DFT results

SrMgP2O7 [P21/c]
functional: r2SCAN shifted to the HSE06 gap
refractive index at 589 nm (nearly perpendicular to the ab plane): 1.60
refractive index at 589 nm (along b): 1.60
refractive index at 589 nm (at 7° from a): 1.62

AuScO2 [R-3m]
functional: r2SCAN shifted to the HSE06 gap
refractive index at 589 nm (across c): 2.80
refractive index at 589 nm (along c): 2.41